Computed values

Compound  Symmetry  Theory  E_f [eV per atom]
TaNbC  Pnma  r2SCAN  -0.63
NiBe3  I4/mmm  r2SCAN  -0.29